HSE06 on r2SCAN geometries gives a Ga atom (with a share of the trapped electrons; neighbours O at 1.87, 1.90 and 1.91 Å; nearest metal Zn at 2.51 Å; 3.59 Å from the defect) at an O vacancy holding one H (charge -1; as H on metal; the missing O was bonded to 2 In, 1 Ga and 1 Zn; nearest metals In at 2.0 Å, In at 2.2 Å, Ga at 2.2 Å, Zn at 2.3 Å and Ga at 3.5 Å) in amorphous In-Ga-Zn oxide (In:Ga:Zn = 1:3:2) (remark: such values missed their lab check; a learned potential made the glass; metals trap two of the electrons, and in HSE06 such forms are almost never as stable as charge +1) a quadrupole interaction constant C_Q of the ⁷¹Ga nucleus of 13.4 MHz and a quadrupolar asymmetry of 0.60.
RPBE//rev-vdW-DF2 predicts that the reaction AlH3Cl* → AlH3* + Cl* on Al/Rh-terminated RhAl(110) (remark: this method puts whole depositions too far uphill) has a reaction energy for separately adsorbed reactants and products of 0.34 eV.
ωB97M-V//ωB97X-D3(BJ) gives gaseous ClF3 (name: chlorine trifluoride) (remark: not checked against measurements; spin-contaminated) an anion vertical detachment energy of 5.46 eV.
r2SCAN + spin-orbit coupling + Boltzmann transport with a constant relaxation time predicts that La2Sn5 in Cmmm (r2SCAN structure, axes a < c < b) (remark: the same calculation in r2SCAN missed its lab check on Hall coefficients for a constant mean free path; a component's sign depends on the scattering that is assumed; so anisotropic that a polycrystal's value can lie far from the mean) has a low-field Hall coefficient R0 for H ∥ a at T = 295 K of -3.39 ×10⁻¹⁰ m³/C, a 295 K ordinary Hall coeff. (low field, B along b, − for electrons, + for holes) of -0.267 ×10⁻¹⁰ m³/C, an ordinary Hall resistivity per unit field ρH/B at 295 K for weak B along c (negative for electron-like conduction) of 7.23 ×10⁻¹⁰ m³/C and an ordinary ⟨RH⟩ (295 K, B → 0, orientation average) of 1.19 ×10⁻¹⁰ m³/C.
LC-ωPBE-D3(BJ)/SMD//B3LYP-D4 predicts that aqueous-phase scission of the hafnium–oxygen bond in Hf(OH)3-OHf(OH)3 (a molecular model for HfO2) by the HF2⁻ ion (1 further explicit water, etchant at 1 mol/L, a path on which the metal first binds the new group) (remark: this method missed its lab check; includes the metal's uptake of water; the metal may hold too few waters; with so few waters the separated reactants lie too high, so the etchant seems too reactive; forms with a further bridge, which can be much lower, were left out) has a relative Gibbs energy of the pre-reactive complex (25 °C, separated reactants as zero) of -4.4 kJ/mol, a free-energy difference at 25 °C (first intermediate, with the bond intact and a non-water entering group attached to the metal, minus separated reactants) of -67.8 kJ/mol, a ΔG(separated reactants → transition state 2) for forming the Hf–F bond at 25 °C of -45.4 kJ/mol, a second-intermediate free energy referenced to the free reactants (bond not yet broken, entering group other than water bonded to the metal, 25 °C) of -126.3 kJ/mol, a free energy of the H-transfer transition state TS3 relative to the isolated reactants at 25 °C of -78.5 kJ/mol and a G(INT3) − G(separated reactants) at 25 °C with the bond intact and a new non-water group bound to the metal of -136.2 kJ/mol.
r²SCAN predicts that an extra O atom in amorphous MoN (mean over cells, without zero-point energy) (remark: not checked against measurements; an unconverged hop may be higher; leaves out a cell with no converged saddle; for H in metallic glasses such barriers are mostly above the measured ones; a learned potential made the glass) has an Ea per atom for permeation from triplet O2(g) of -0.56 eV.
r2SCAN+rVV10 predicts that one Fe atom on unsupported monolayer 1H-MoS2 with a 21.8° tilt boundary of pentagon-heptagon pairs, Mo-Mo bonded (as adsorbed) (remark: this method missed its lab check) has a vertical distance from the sheet midplane of 1.40 Å.
LC-ωPBE-D3(BJ)/SMD//B3LYP-D4 gives aqueous-phase Si–O bond scission in the SiO2 cluster model Si(OH)3-OSi(OH)3 by HF in the presence of H3PO4 (1 M pre-complexed etchant, +3 explicit H2O, associative route) (remark: this method missed its lab check) a maximum Gibbs energy rise from the reactants or any minimum to a later transition state at 25 °C of 61.7 kJ/mol and a log10(k_Eyring/s⁻¹) per bond at 25 °C with 1 mol/L pre-associated etchant of 2.0.
CCSD(T)//PBE0-D3(BJ) predicts that the gas-phase reaction [Lu(OMe)3]2 → 2 Lu(OMe)3 (remark: not checked against measurements) has a heat of dissociation at 298 K of 289.7 kJ/mol.
r²SCAN gives the recoil ejection of Br from the surface of copper (111) (clean starting surface, added bromine coverage 4.6 nm⁻²) (outward normal impulse on the bromine atom, bound to the surface via 3 copper neighbors and recessed 0.01 Å from the highest atom, 0.66 nm² simulation cell at 0 K) a mean length of its Br-Cu bonds to the surface (before the kick) of 2.51 Å, a Bader charge on the kicked Br atom before the kick of -0.42 e and a pre-recoil average Bader net charge of the copper atoms bonded to it of 0.11 e.
B2GP-PLYP-D3(BJ)//ωB97X-D3(BJ) predicts that the gas-phase dissociative electron attachment e⁻ + InMe(dmae) → InMe + dmae⁻ (dmae: 2-dimethylaminoethoxo) (remark: not checked against measurements) has a 0 K thermochemical limit for the reaction of 0.68 eV.
ωB97M-V//r2SCAN+rVV10 gives an inhibitor layer of dichlorodimethylsilane (bound by SiMe2Cl2 + H* → SiC2H6Cl* + HCl) on OH-terminated amorphous SiO2 (4.1 OH nm⁻²) (in-plane cell area 1.45 nm²) (remark: r2SCAN+rVV10 missed its lab check on layers' densities and losses; one patch of a glass that a learned potential made; the slab has a lower form; this layer may not form) a reaction energy per newly adsorbed molecule as the surface density rises from 0 to 0.7 molecules/nm² of -0.62 eV, a reaction energy per newly adsorbed molecule as the surface density rises from 0.7 to 1.4 molecules/nm² of -0.49 eV, a reaction energy per newly adsorbed molecule as the surface density rises from 1.4 to 2.1 molecules/nm² of -0.37 eV, a reaction energy per newly adsorbed molecule as the surface density rises from 2.1 to 2.8 molecules/nm² of -0.31 eV and a reaction energy per newly adsorbed molecule as the surface density rises from 2.8 to 3.4 molecules/nm² of 0.01 eV.
r2SCAN+rVV10 gives AlMe3 adsorbed on GaAs(100)-(2×2), ending in As-S pairs (associative (non-dissociative) adsorption at 0.78 nm⁻²) (remark: at best metastable, as a reacted form is lower in r2SCAN+rVV10) a shortest Al(adsorbate)-S(surface) bond length of 2.56 Å and a largest Δd(Al-C) on adsorption of 0.029 Å.
r2SCAN + T-matrix and Boltzmann transport predicts that N on As's site in cubic BAs in F-43m (charge -1, 1 unpaired electron, N relaxed off the site, no free-carrier scattering, 1e20 defects/cm³) (remark: this method missed its lab check on dopants that give free carriers; leaves out scattering by the defect's spin or reorientation) has an average phonon-defect relaxation rate 1/τ at 1.5 THz, mass mismatch only of 0.14 ns⁻¹, an average phonon-defect relaxation rate 1/τ at 2 THz, mass mismatch only of 0.42 ns⁻¹, an average phonon-defect relaxation rate 1/τ at 3 THz, mass mismatch only of 2.0 ns⁻¹, an average phonon-defect relaxation rate 1/τ at 4 THz, mass mismatch only of 6.7 ns⁻¹, an average phonon-defect relaxation rate 1/τ at 6 THz, mass mismatch only of 38 ns⁻¹ and an average phonon-defect relaxation rate 1/τ at 8 THz, mass mismatch only of 61 ns⁻¹.
PBEsol + defect scattering theory predicts that Ta(Au) in gold (Au) in Fm-3m, no. 225 has a residual resistivity increase per at.% of defects, dilute limit of 15.4 μΩ cm per at.%.
r2SCAN on r2SCAN+rVV10 geometries gives Ta-doped 2H-MoS2 (P63/mmc) with 4.17% of Mo sites substituted (7.7×10²⁰ cm⁻³) (layered bulk crystal, periodic neutral dopants, pristine r2SCAN+rVV10 cell, no SOC) (remark: not checked against measurements) a VBM shift upon doping, with host-core alignment of 0.072 eV, a spectral weight PKm(k) of the valence band edge state of 96 %, a projection of the VBM state onto Ta of 2.3 %, an energy shift of the bottom of the conduction band on doping, with the cores of the host atoms lined up of 0.034 eV, a Bloch character retained by the conduction band edge of 96 % and a Ta-projected weight of the conduction-band edge of 0.3 %.
CCSD(T)//ωB97X-D3(BJ) gives the gas-phase dissociative electron attachment e⁻ + HfMe(OMe) → Hf(OMe) + CH3⁻ (remark: not checked against measurements) a 0 K thermochemical limit for the reaction of 2.87 eV.
r²SCAN gives C(i) in palladium (Pd) in Fm-3m, no. 225 (lowest-energy site, C coordinated by 6 Pd, relative to C in diamond) (remark: this method missed its lab check on heats of solution; run without spin, though r2SCAN would give the crystal moments) an energy of solution ΔE_sol (ZPE not included) of 0.39 eV.
r2SCAN+rVV10//rev-vdW-DF2 gives Si2H6 adsorbed on Si-terminated tetragonal MoSi2(112) precovered with 19.4 Mo per nm² (1.24 nm² cell) (remark: the same calculation in rev-vdW-DF2 missed its lab check on clean surfaces; the surface itself rearranges; the layer rearranges into a lower form than its reference; an adsorbed state may be short-lived; it may split as it lands) an adsorption energy E_ads (negative = bound) of -3.57 eV.
r2SCAN with half a core hole gives a hydroxyl's O at interstitial H (charge +1) in amorphous indium gallium zinc oxide with an atomic ratio of In:Ga:Zn = 1:1:2 (remark: such values missed their lab check; a learned potential made the glass; some sites include a lasting rearrangement of the glass) a centre of gravity of the oxygen K-edge absorption spectrum in the range 528–548 eV (broadened by 1 eV, calibrated to the experimental ZnO peak), mean for the 4 sites with 2 In and 1 Zn nearest neighbours of 539.74 eV, a centre of gravity of the oxygen K-edge absorption spectrum in the range 528–548 eV (broadened by 1 eV, calibrated to the experimental ZnO peak), mean for the 3 sites with 1 In and 2 Zn nearest neighbours of 539.99 eV, an average defect-induced shift in the oxygen K-edge absorption onset over 16 sites, each referenced to the same atom without the defect of 2.15 eV, a shift in the O K-edge onset energy relative to the same atom in the defect-free structure, lowest value among 16 sites of 1.71 eV, a defect-induced shift of the O K-edge XAS onset for the same atom (highest of 16 sites) of 2.54 eV and a 1σ dispersion of the change in onset position of the oxygen K absorption edge over 16 sites of 0.24 eV.
RPBE//rev-vdW-DF2 predicts that MoI* + H* → Mo* + HI* on Mo(111) (remark: this method puts whole depositions too far uphill) has a reaction energy for separately adsorbed reactants and products of 2.32 eV.
ωB97X-D3(BJ) predicts that gaseous AsBr3 (name: arsenic tribromide) has a distance from central As to ligand Br of 2.314 Å and a Br–As–Br valence angle of 99 °.
PBEsol ΔSCF on HSE06 geometries gives a Si atom (bonded to 1 O at 1.66 Å and 3 Si at 2.28 to 2.54 Å; 1.3 Å from the defect's centre; 0.9 Å into the Si from the interface) at an O vacancy (charge 0; 0.4 Å into the Si from the interface) in a stack of SiO2 on Si(001) under 1.5% biaxial compression (remark: atoms' shifts narrowly missed their lab check; one small model of the interface; the frozen core made Si's shifts 12% too large in test molecules) a ΔEB(Si 2p) referenced to the mean EB inside the Si without the defect of 0.77 eV, a Si 2p core-level shift in the initial-state approximation, relative to the average for atoms inside the silicon in the absence of the defect of 0.53 eV and a final-state relaxation part of the Si 2p chemical shift vs. the average line inside defect-free silicon of 0.24 eV.
harmonic transition-state theory on RPBE//rev-vdW-DF2 gives the reaction CoO(tmeda)* → Co(tmeda)* + O* on Co(0001) (tmeda: tetramethylethylenediamine) a log10 of the rate constant of the forward reaction in s⁻¹ at 200 °C of 11.2, a log10 of the rate constant of the forward reaction in s⁻¹ at 300 °C of 11.4, a log10 of the rate constant of the forward reaction in s⁻¹ at 400 °C of 11.6 and a log10 of the reverse rate coefficient in s⁻¹ per surface site at 300 °C, for unit coverages of the reacting species of 10.4.
r2SCAN+rVV10//rev-vdW-DF2 gives CH3CH(CH3)NCH2/Ni(111) (remark: the same calculation in rev-vdW-DF2 missed its lab check on binding energies) a harmonic-oscillator adsorption free energy at 10 Pa, 200 °C of -0.31 eV, a harmonic-oscillator adsorption free energy at 10 Pa, 300 °C of -0.03 eV and a harmonic-oscillator adsorption free energy at 10 Pa, 400 °C of 0.25 eV.
PBE0-D3(BJ) on r2SCAN+rVV10 geometries gives the reaction Si-N + NH3 → Si-NH2 + H-N of one molecule with one Si-N bond in amorphous SiBCN (hydrogen content 8 at.%, cell composition Si28B24N54C8H10) (representative scissile bond of 1.75 Å, attacked Si center 4-fold coordinated by N, departing N 3-fold by Si, angled 99° and 125° from that bond) (remark: not checked against measurements; the glass is a bond-switching model; this glass's gap and easiest reactions may be those of defects) a pre-reaction complex (PRC) formation energy from the free gas molecule and the empty glass host of -0.62 eV.
HSE06+D3(BJ)//r2SCAN+rVV10 gives one tungsten atom adsorbed on a 1T-phase PtSe2 monolayer (incl. any reaction with the surface) (remark: the same calculation in r2SCAN+rVV10 missed its lab check; includes a reaction with the surface) an Eb = E_slab + E_atom − E_slab+atom of 6.42 eV.
RPBE//rev-vdW-DF2 gives an overlayer of CH3O on Al-terminated Al3Ta(110) (slab cell with a surface area of 1.4 nm²) (remark: not checked against measurements; the surface itself rearranges; may be far too high, as forms that rebuild the surface were set aside) an average formation energy ΔE_form per adsorbed species at 11.5 adsorbates/nm², with gaseous CH4, H2O and H2 as references of 0.96 eV and an average formation energy ΔE_form per adsorbed species at 12.9 adsorbates/nm², with gaseous CH4, H2O and H2 as references of 1.16 eV.
HSE06-D3(BJ)//r2SCAN+rVV10 gives the reaction Sn(NMe2)* + 3 F* → Sn vacancy + SnF3(NMe2)(g) at a top Sn atom (originally bonded to 6 F) on SnF4(001) (1.65 nm² cell) (remark: not checked against measurements) a desorption energy of the volatile etch product of 4.35 eV.
DD-PBE0 gives V_O defect in amorphous Ga-Zn oxide, Ga/Zn = 1/1 (sample-averaged value) (remark: a learned potential made the glass; not checked against measurements) a long-range Em from the lowest-energy site in the +2 charge state of 1.90 eV.
CCSD(T)//ωB97X-D3(BJ) predicts that the gas-phase DEA reaction SiHFBrI + e⁻ → SiHBrI⁻ + F (remark: not checked against measurements) has a 0 K thermochemical limit for the reaction of 3.74 eV.
HSE predicts that Pca2₁ HfO2 with 6.25% Ca on cation sites, compensated by vacancies on 3.12% of O sites (unstressed, disorder represented by a single Hf30Ca2O62 quasirandom cell) (remark: not checked against measurements) has a lattice parameter a of 5.256 Å, a cell length b of 5.039 Å and a unit-cell dimension along the c axis of 5.102 Å.